formula  space group  case  functional  remark  result
3C-silicon carbide  F-43m  chromium-for-silicon substitution, 3C polytype, charge 0, spin 1, about Td symmetry, nucleus: Si with 4 C at 1.89 Å, 4.36 Å from the atom with the most spin, mean of 6 alike  HSE06  -  net spin on the atom (in its Voronoi cell) 0.000 electrons
gas-phase dissociation Ti(OMe)4(OMe2)⁻ → Ti(OMe)4⁻ + Me2O  -  -  ωB97M-V//ωB97X-D3(BJ)  not checked against measurements  dissociation energy at 0 K 0.39 eV
baddeleyite-type hafnium oxide  -  fluorine-barium pair (F_O–Ba_Hf), on the O site with 3 Hf neighbours at a mean 2.08 Å, net spin 0 μB at charge +1 and 1 μB at charge 0  HSE06  one charge is never the lowest (negative U); from an extrapolated curve; such barriers missed their lab check, and real ones can be far lower  classical capture barrier from the configuration-coordinate curves (electron capture at charge +1) 0.01 eV; Marcus capture barrier (electron capture at charge +1) 0.08 eV
CHF3 on fluorinated anatase TiO2(101) (5.2 terminal and 5.2 bridging F per nm²)  -  coverage 0.86 per nm², intact  r2SCAN+rVV10  -  shortest nonbonded distance from adsorbate F to surface Ti 3.62 Å; largest change in C-F bond length on adsorption 0.009 Å; largest change in C-H bond length on adsorption -0.001 Å
sulfur adatom on copper (110)  -  -  transition-state theory on RPBE with r2SCAN+rVV10's prefactor  the same calculation in r2SCAN+rVV10 missed its lab check on barriers  rate per path of hopping in the second easiest direction (25 °C) 0.40 s⁻¹; rate per path of hopping in the second easiest direction (100 °C) 150 s⁻¹; rate per path of hopping in the second easiest direction (250 °C) 130000 s⁻¹; rate per path of hopping in the second easiest direction (400 °C) 5.3e+06 s⁻¹
an extra Zn atom in amorphous Ni50Ta50  -  relaxed from the largest voids, mean over sites  PBEsol on r2SCAN geometries  not checked against measurements; a learned potential made the glass  solution energy (against bulk Zn) 0.67 eV; solution energy at the easiest hop's saddle (against bulk Zn) 1.86 eV
rhodium aluminide  Pm-3m  vacancy-mediated lithium diffusion, on Rh's site, paired with a vacancy of Rh  optB86b-vdW on r2SCAN geometries  not checked against measurements; an upper bound; activation energies built on it missed their lab check  migration barrier (in all three dimensions) 3.33 eV; top of the highest hop in which the guest moves (above the lowest guest-vacancy pair) 1.80 eV
beryllium telluride  F-43m  cleavage along the (100) plane  r2SCAN  this method missed its lab check; the clean faces are a reconstruction, which may need heat to form; may depend on the slab's thickness; leaves out plastic flow and lattice trapping  Griffith mode-I fracture toughness (lowest over the crack front's directions) 0.392 MPa m^0.5; Griffith mode-I fracture toughness (highest over the crack front's directions) 0.397 MPa m^0.5